Compound & Symmetry & Theory & Formation enthalpy [eV per atom] \\
\hline
Li$_{6}$GeS & I4$_{1}$/amd & r²SCAN & -0.70 \\